Q: What does r2SCAN meta-GGA give for NaPO3 (space group Pnma)?
A: The enthalpy of formation is -2.40 eV atom⁻¹.
Measurements on it find a formation enthalpy of -873 kcal/mol for (NaPO3)3 (298 K).

Q: What does r2SCAN+rVV10 give for orthorhombic RbTl$_{2}$HCl$_{4}$ (space group Fmm2, no. 42)?
A: The enthalpy of formation is -1.27 eV atom⁻¹.